Within MACE-MPA-0 (machine-learned potential), Ge2 Si1 Sn1 (space group Pmm2, No. 25) is found to have a θ_D from elastic constants of 269.4 K. In1 O7 Pb2 Y1 (space group Imma, No. 74) was studied in DFT (PBEsol), where its θ_D from elastic constants equals 376.6 K.